First-principles data

DFT-PBE predicts that CoCuGa3 intermetallic (P3m1, No. 156) (on the lattice of CoCuAl3) has a computed energy band gap of 0.0 eV.

optB86b-vdW predicts that ScBN2 (P-6m2, No. 187) has a heat of formation of -0.1 eV/atom.